First-principles data

[PBE+D3(BJ)] KF in Fm-3m, +1.5% uniaxial strain along [111]: energy relative to the unstrained cell = 0.479 meV/atom, uniaxial stress, positive in tension = 0.544 GPa
[SevenNet-0 (machine-learned potential)] Nb2RuIrO8 in Cmmm, +3% uniaxial strain along [010], other dimensions held: energy relative to the unstrained cell = 12.01 meV/atom, uniaxial stress, positive in tension = 10.57 GPa
[GGA-PBE] Sn7Si5 in P3m1, -3% biaxial strain in the (0001) plane, other dimensions held (remark: doubtful): energy relative to the unstrained cell = 20.24 meV/atom
[PET-MAD-S 1.6 (machine-learned potential)] TiGe2O6 in No. 5, -1.5% uniaxial strain parallel to [001]: energy relative to the unstrained cell = 0.548 meV/atom, uniaxial stress, positive in tension = -0.790 GPa